compound  space group  system  functional  remark  E_form [eV per atom]
W₄S₃O₅  Cm  2D form, 1 layer  PBE+D3(BJ)  -  -1.43
HfRuTiN₃  Imm2  -  MACE-MPA-0 (machine-learned potential)  doubtful: it relaxed to a cell whose proportions differ from the given one's by over 8%  -1.08
Cs₂Ca₂Br₅Cl  I4/mmm  -  PET-OMat-S+D3(BJ) (machine-learned potential)  -  -2.32
GaAl₃N₄  Cm  -  PBE  -  -1.17
Pt₂Si₃  P6₃/mmc  -  rSCAN  doubtful: it includes the strain energy of another functional's geometry  -0.47
Fe₄AsP  P4mm  -  PBE  not the ground state  -0.22
CSi₃  P3m1  -  PBE  doubtful: it includes the strain energy of another functional's geometry  0.31
Sc₂AlInO₆  R3  -  PBE  -  -2.85
LaYSb₂  R3̄m  -  PBEsol  doubtful: it includes the strain energy of another functional's geometry  -1.23
RuCuAl₄  P4/nmm  -  SevenNet-0 (machine-learned potential)  -  -0.30
Ti₄Si₃Ge  Fmmm  -  PBEsol  -  -0.59
Si₃CGe₂  I4̄m2  -  MACE-MPA-0 (machine-learned potential)  doubtful: it relaxed to a cell whose proportions differ from the given one's by over 8%  0.25
niobium(IV) selenide (NbSe₂)  P6₃/mmc  -  r²SCAN  doubtful: it includes the strain energy of another functional's geometry  -0.96
Mn2Fe3Co3  R-3m  -  r²SCAN  doubtful: it includes the strain energy of another functional's geometry  -0.05
TaTi2C3  Immm  -  PBEsol  -  -0.90
hafnium germanate (HfGeO₄)  I4₁/a  -  SevenNet-l3i5 (machine-learned potential)  -  -2.60